compound, space group, case, functional, result
wurtzite GaN, P63mc, "As on N's site next to Sc on Ga's site, charge +2, spin 1, about Cs symmetry, nucleus: Ga with 4 N at 1.92 to 1.97 Å, 5.01 Å from the atom with the most spin, mean of 2 alike", HSE06, quadrupole coupling eQVzz/h of ⁶⁹Ga 12.5 MHz; field-gradient asymmetry η 0.68; net spin on the atom (in its Voronoi cell) 0.005 electrons; net s spin on the atom (in its PAW sphere) -0.001 electrons; net p spin on the atom (in its PAW sphere) 0.005 electrons; net d spin on the atom (in its PAW sphere) 0.004 electrons
monoclinic gallia, -, "nearest-neighbor Zn_{Ga}–Hf_{Ga} pair, charge +1, spin 1/2, on the Ga site with 4 O at a mean 1.84 Å and the Ga site with 6 O at a mean 2.00 Å, about C1 symmetry, nucleus: Ga with 4 O at 1.81 to 1.90 Å, 1.9 Å from the atom with the most spin", PBEsol on HSE06 geometries, quadrupole coupling eQVzz/h of ⁶⁹Ga 23.4 MHz; net spin on the atom (in its Voronoi cell) -0.003 electrons